Calculations on AgCd₂GaS₄ [I-42m, tetragonal] with a fit to the RPA's screening (on r2SCAN's bands) yield an inverse range of the screening of 1.24 Å⁻¹.
With a fit to the RPA's screening (on r2SCAN's bands), we obtain for Cd₄Te₂SeS [I-42m, tetragonal] an inverse range of the screening of 1.16 Å⁻¹.
Calculations on In₂Si₂O₇ [C2/m, monoclinic] with a fit to the RPA's screening (on r2SCAN's bands) yield an inverse range of the screening of 1.43 Å⁻¹.
With a fit to the RPA's screening (on r2SCAN's bands), we obtain for Li₂BaTe₂ [Pnma, orthorhombic] an inverse range of the screening of 1.13 Å⁻¹.
Calculations on ScGeSe₃ [R-3, rhombohedral] with a fit to the RPA's screening (on r2SCAN's bands) yield an inverse range of the screening of 1.22 Å⁻¹.
With a fit to the RPA's screening (on r2SCAN's bands), we obtain for okayamalite (Ca₂SiB₂O₇) an inverse range of the screening of 1.49 Å⁻¹.
With a fit to the RPA's screening (on r2SCAN's bands), we obtain for PKU-5 (Al4B6O15) an inverse range of the screening of 1.45 Å⁻¹.
Calculations on cubic ZrO2 [Fm-3m] with a fit to the RPA's screening (on r2SCAN's bands) yield an inverse range of the screening of 1.50 Å⁻¹.
Calculations on orthorhombic BaSi₂ with a fit to the RPA's screening (on r2SCAN's bands) yield an inverse range of the screening of 1.16 Å⁻¹.
With a fit to the RPA's screening (on r2SCAN's bands), we obtain for Ba₃SnO₄ [Pmn2₁, orthorhombic] an inverse range of the screening of 1.30 Å⁻¹.
With a fit to the RPA's screening (on r2SCAN's bands), we obtain for ZnGaAsS [R3m] an inverse range of the screening of 1.23 Å⁻¹.
Calculations on CdIn₄As₄S [R3m, rhombohedral] with a fit to the RPA's screening (on r2SCAN's bands) yield an inverse range of the screening of 1.15 Å⁻¹.